- the reaction Ir(EtCp)(cod)* → Ir(cod)* + (EtCp)* on Ir(211) precovered with 1.1 (EtCp) per nm², 1.82 nm² cell, cod: 1,5-cyclooctadiene: harmonic transition-state theory on r2SCAN+rVV10//rev-vdW-DF2 (remark: the same calculation in rev-vdW-DF2 missed its lab check on clean surfaces' barriers; the barrier may be far too high, as the path may not begin at the reactant's lowest pose; the layer rearranges into a higher form than its reference, and a lower one may exist; the search may have missed a lower arrangement of the layer; the path may rise further; any barrier to entering the layer is left out; only an estimate, as no saddle converged; may be too fast, as any rise to the separated fragments isn't counted) log10 of the reaction probability per collision from the gas (300 °C, if the layer doesn't block it) 0.0
- formation of CH3O* and H* from CH3OH* on the Ru(0001) slab with Cp preadsorbed at a surface density of 1.3 nm⁻², in-plane cell area 1.59 nm²: harmonic transition-state theory on r2SCAN+rVV10//rev-vdW-DF2 (remark: the same calculation in rev-vdW-DF2 missed its lab check on clean surfaces' barriers; any barrier to entering the layer is left out) log10 of the reaction probability per collision from the gas (300 °C, if the layer doesn't block it) -0.6